- Ti4N2PSe [P-6m2]: DFT-PBEsol (remark: without LO-TO splitting) highest optical phonon frequency at Γ 569 1/cm
- CuAuSn [I4/mmm], +1% biaxial strain in the (001) plane: r2SCAN+SOC density of states within about 0.2 eV of the Fermi energy 0.288 states/eV per atom, E(ε) − E(0) 1.289 meV atom⁻¹, average in-plane normal stress (+ tensile, − compressive) 0.986 GPa
- zinc-blende gallium mononitride [F-43m], biaxial ε_∥ = -2%, (110) plane: DFT-HSE06 computed E_g (direct) 3.107 eV; vs measured: unstrained GaN (zincblende, F-43m): band gap 3.23 eV (298 K)
- Cu2LuLaO2Se2 [P4mm]: DFT-HSE06 computed E_g (direct) 2.128 eV